First-principles data

Pd3Se (space group Cmcm)
functional: DFT (LDA)
density of states within about 0.4 eV of the Fermi level: 0.590 states/eV per atom

TaAs (tantalum monoarsenide) (space group Pnma, No. 62)
functional: rSCAN
density of states within about 0.4 eV of the Fermi level: 0.365 states/eV per atom

WPtCu intermetallic (space group P4/nmm, No. 129)
functional: MS2
density of states within about 0.4 eV of the Fermi level: 0.426 states/eV per atom

CaAu2Sn2 intermetallic (space group C2/m, No. 12)
functional: HSE12s
density of states within about 0.4 eV of the Fermi level: 0.310 states/eV per atom

Zr4SeS (space group C2/m)
functional: HSE12s
density of states within about 0.4 eV of the Fermi level: 0.432 states/eV per atom

hexagonal close-packed lutecium
functional: DFT (r2SCAN)
density of states within about 0.4 eV of the Fermi level: 1.468 states/eV per atom

hafnium iridium palladium silicide (Hf2IrPdSi2) (space group Pmc21, No. 26), superlattice period 1 + 1
functional: hybrid DFT (HSE06)
density of states within about 0.4 eV of the Fermi level: 0.383 states/eV per atom

Cr3Ge (space group Pm-3n)
functional: DFT (r2SCAN)
density of states within about 0.4 eV of the Fermi level: 0.721 states/eV per atom

RuCoCuGa intermetallic (space group P4mm, No. 99)
functional: DFT-PBEsol
density of states within about 0.4 eV of the Fermi level: 1.080 states/eV per atom
spin polarisation near the Fermi level: -38.13 %
largest spin moment on one atom: 1.105 μB

U2SOTe2 (space group P-4m2, No. 115), superlattice period 1 + 1
functional: r²SCAN-L
density of states within about 0.4 eV of the Fermi level: 0.828 states/eV per atom
spin polarisation near the Fermi level: 93.84 %
largest spin moment on one atom: 2.073 μB

Ta3Zn intermetallic (space group Pm-3n, No. 223)
functional: DFT-PBEsol
density of states within about 0.4 eV of the Fermi level: 1.214 states/eV per atom

Ta5V5Ru2 intermetallic (space group Pmmm, No. 47), superlattice period 1 + 1
functional: r²SCAN+SOC
density of states within about 0.4 eV of the Fermi level: 0.927 states/eV per atom

Sr2Ag2AsBi (space group P3m1, No. 156)
functional: DFT-PBEsol
density of states within about 0.4 eV of the Fermi level: 0.128 states/eV per atom

Pt4CoNi (space group P4/nmm), 2 + 2 superlattice
functional: DFT (LDA)
density of states within about 0.4 eV of the Fermi level: 1.298 states/eV per atom
spin polarisation near the Fermi level: -26.41 %
shear modulus (Hill average): 104.1 GPa
Young's modulus (Hill average): 277.6 GPa
largest spin moment on one atom: 1.907 μB
orbital moment of the most magnetic element: 0.039 μB

MgZrNi4 intermetallic (space group F-43m, No. 216)
functional: HISS
density of states within about 0.4 eV of the Fermi level: 0.403 states/eV per atom

calcium magnesium indium oxide (CaMg2InO) (space group P4/mmm, No. 123)
functional: LAK
density of states within about 0.4 eV of the Fermi level: 0.270 states/eV per atom